DFT results

Formula; Symmetry; System; Functional; Result
monoclinic Al4GeRu6Si; C2/m; ε_[100] = -0.5%, uniaxial; DFT-r2SCAN; "longest distance from Si to its first shell of neighbours 2.566 Å; mean transverse strain 0.134 %"
modified spinel O4SiZn2; -; -; DFT-HSE06; longest distance from Si to its first shell of neighbours 1.697 Å
orthorhombic Ni2Si6Ti; Immm; +1% (010) biaxial strain; DFT-r2SCAN; "longest distance from Si to its first shell of neighbours 2.817 Å; strain normal to the (010) plane -0.921 %"
triclinic O2Si; P1; ε_[100] = +2%, uniaxial; DFT-HSE06; "longest distance from Si to its first shell of neighbours 1.636 Å; mean transverse strain -0.419 %"